HSE06 hybrid DFT gives Cd$_3$GeTe$_4$ in Pm-3m (remark: without LO-TO splitting) a highest zone-center phonon of 119 cm⁻¹.
DFT (PBEsol) predicts that Ga$_5$InP$_2$Sb$_4$ in P3m1 (-1.5% isotropic strain within the (0001) plane) has a volume of 25.9 Å³ per atom.
DFT-LDA gives MnSb4Se7 in C2/m (spins parallel) a largest spin moment on one atom of 4.298 μB.
DFT (PBEsol) predicts that Pb$_2$ZnPt$_2$ in P-3m1 has a computed band gap of 0.00 eV.
vdW-DF-cx predicts that Al$_2$Co$_2$RhRuTi$_2$ in P-4m2 has a computed band gap of 0.00 eV.
r2SCAN meta-GGA gives Sn5S2SeTe2 in R-3m (at 2 GPa) a lattice constant a of 4.255 Å, a lattice constant c of 51.65 Å, a density of 6.102 g/cm³, a mean distance to the nearest neighbour of 2.967 Å, a shortest distance from Te to its first shell of neighbours of 3.115 Å and a longest distance from Te to its first shell of neighbours of 3.115 Å.
r2SCAN+SOC gives Ga3AlBSb5 in R3m (+3% biaxial strain in the (0001) plane) a volume of 28.1 Å³ per atom.
r2SCAN meta-GGA predicts that Pt7Co in I4/mmm (on the lattice of Rh7Co) has a density of states within about 0.4 eV of the Fermi level of 0.985 states/eV per atom and a largest spin moment on one atom of 2.260 μB.
DFT-LDA gives Bi$_2$Sb$_2$Te$_3$ in R-3m a volume of 32.0 Å³ per atom.
SCAN gives Ga2Te5 in I4/m (+2.25% shear strain between [001] and [100]) (remark: doubtful) a hole mass (harmonic mean over directions) of 0.471 m_e.
SevenNet-0 (machine-learned potential) gives Fe5GaSn2 in P4/mmm a lowest optical phonon at the zone centre (negative if imaginary) of -90.88 cm⁻¹.
DFT (PBEsol) gives mercury sulfide in R3m a formation energy of -0.17 eV per atom. In experiments on HgS (phase not stated), the formation enthalpy is -58.2 kJ/mol, or -0.302 eV/atom (298 K).